| Crystal | Space group | System | Theory | Remark | Result | experimental value |
|---|---|---|---|---|---|---|
| MgIn2SiN4 | I-42m | +0.8% biaxial strain in the (001) plane | LAK | - | average electron effective mass 0.22 m_e | - |
| ZrPdSn | Pnma, orthorhombic | - | PET-OMAD-S (machine-learned potential) | - | G_H 35.95 GPa; Young's modulus E in the Hill approximation 98.21 GPa; Poisson's ratio ν_H in the Hill approximation 0.366; polycrystalline longitudinal sound velocity 4.314 km/s; transverse wave speed c_T in a polycrystalline solid 1.983 km/s; Debye temperature from elastic wave velocities 248.6 K | - |
| brownmillerite-type Sr2In2O5 | - | (100)-plane biaxial strain: +0.8% | PBE0 | - | theoretical minimum direct energy gap 3.025 eV | - |
| In2Al5GaTe4S4 | Cm, monoclinic | (100)-plane biaxial strain: +3.6% | HSE06+D3 | - | longest Ga bond length in the first coordination shell 2.546 Å; ε_⊥ (normal to the (100) plane) -2.836 % | - |
| TiNb2Si2 | P4/mbm, tetragonal | - | PET-OMat-S (machine-learned potential) | - | elastic stiffness coefficient c44 127.8 GPa; Poisson's ratio ν_H in the Hill approximation 0.236; polycrystalline longitudinal sound velocity 7.265 km/s; transverse wave speed c_T in a polycrystalline solid 4.271 km/s; Debye temperature from elastic wave velocities 562.1 K | - |
| Ta3Ti2W3 | Immm | -0.8% uniaxial strain along [001] | EAM (force field) | - | average volume per atom 17.0 A^3/atom | - |
| Ga2TeSe4 | C2/m, monoclinic | - | SCAN | - | theoretical minimum direct energy gap 1.413 eV | - |
| NbVB6 | Cm, monoclinic | - | TPSS | doubtful: it includes the strain energy of another functional's geometry | formation energy -0.43 eV/atom | - |
| K2BiSbO4 | C2, monoclinic | - | r2SCAN meta-GGA | - | softest optical mode frequency at q = 0 (negative if unstable) 64.44 cm^-1; average high-frequency dielectric constant 3.771; static refractive index n(0) averaged over directions 1.942 | - |
| MgTiO3 | P4mm | - | r2SCAN meta-GGA | - | a-axis lattice constant 3.694 Å; c lattice constant 4.539 Å; volumetric mass density 3.222 g cm⁻³; mean NN distance 1.878 Å | MgTiO3 (R-3): density 4 g/cm³ |
| WCo4Al3 | I4/mmm, tetragonal | - | SevenNet-l3i5 (machine-learned potential) | - | elastic stiffness coefficient c44 90.27 GPa; Poisson's ratio ν_H in the Hill approximation 0.413; polycrystalline longitudinal sound velocity 5.482 km/s; transverse wave speed c_T in a polycrystalline solid 2.112 km/s; Debye temperature from elastic wave velocities 307.6 K | - |
| Cr3Al4In4 | Cm, monoclinic | - | optB88-vdW | not the ground state | magnetization M 0.66 μB/atom | - |